{"compound": "LiSiH6I", "space_group": "P1, #1", "method": "r²SCAN+rVV10 shifted to the HSE06 gap", "principal refractive index at 589 nm (axis inclined 27° to c)": 1.64, "index of refraction at 52° to the a-axis for a wavelength of 589 nm": 1.66, "principal refractive index at 589 nm (35° from b)": 1.68}
{"compound": "SrCaAl", "space_group": "Pnma", "method": "r2SCAN", "ρ × λ (worst axis) [×10⁻¹⁶ Ω m²]": 153}
{"compound": "K2SnTeO6", "space_group": "R3, #146", "method": "r2SCAN", "formation energy from the elements [eV per atom]": -1.67}
{"compound": "Fe2NbSe3", "space_group": "P21/m", "method": "r²SCAN+rVV10", "smallest iron–iron separation d_min [Å]": 2.38, "NN Fe–Se separation [Å]": 2.44, "NN Nb–Se separation [Å]": 2.54}
{"compound": "Yb3Ga4Ge6", "space_group": "C2/m, #12", "method": "r2SCAN", "average atomic basin volume of ytterbium from Bader analysis [Å^3]": 17.2, "average atomic basin volume of gallium from Bader analysis [Å^3]": 18.6, "average atomic basin volume of germanium from Bader analysis [Å^3]": 24.0}
{"compound": "Ca2PdZn6", "space_group": "P-3m1", "method": "r2SCAN", "N(EF) [per eV per atom]": 0.40}
{"compound": "LaRuGeN", "space_group": "P4/nmm, #129", "method": "r2SCAN", "EFG Vzz (La) [×10²¹ V/m²]": -17.2, "La-site field-gradient asymmetry parameter": 0.00, "magnitude of e²qQ/h at the La site [MHz]": 85.9, "maximum lanthanum nuclear quadrupole resonance (NQR) frequency [MHz]": 18.4, "EFG Vzz (Ru) [×10²¹ V/m²]": 8.09, "Ru-site field-gradient asymmetry parameter": 0.00}
{"compound": "Y2FeO5", "space_group": "Pnma", "method": "r²SCAN+U", "volume magnetization μ0M [T]": 0.44, "degree of spin polarisation at the Fermi energy [%]": 100}